Within r2SCAN with HSE06 band edges, Li on Zn's site in Y2ZnO4 [C2/m] (in the growth that favours it most) is found to have a formation energy with the Fermi level at midgap of -0.38 eV.
In_Cd in cadmium germanium nitride [I-42d] (chemical potentials set by the host's decomposition products) was studied in r2SCAN with HSE06 band edges, where its formation energy with the Fermi level at midgap equals -1.07 eV.